Simulation summary

According to r2SCAN+rVV10, the band of the rock of CH3 bonded to N (the lower in wavenumber of 2 such; 3 modes per cell) at the reacting site after the step O-H* + SiMe3(NMe2) → O-SiMe2(NMe2)* + CH4 on amorphous SiO2 with 4.1 OH per nm² (1.5 nm² cell) (remark: one small patch, and a learned potential made the glass; noisy force constants; the product may have lower forms) has a fraction of the band's vibrational character from the assigned motion of 52 %.